First-principles data

PBEsol ΔSCF on r2SCAN+rVV10 geometries run on Ir(111) with a quarter monolayer of O adsorbed at fcc hollows in a (2×2) pattern, surface Ir atom (bonded to H and 9 Ir; 1.2 Å below the adsorbate-free surface's top heavy atom) beside adsorbed atomic H, surface coverage 0.98 nm⁻² finished: Ir 4f7/2 XPS peak position on a Fermi-referenced binding-energy scale calibrated with one measured line = 60.39 eV, Ir 4f7/2 core-level shift with respect to the substrate line = -0.42 eV